We ran r²SCAN on Er3Au4Al4 (space group Immm) and found that its E_form is -0.84 eV atom⁻¹.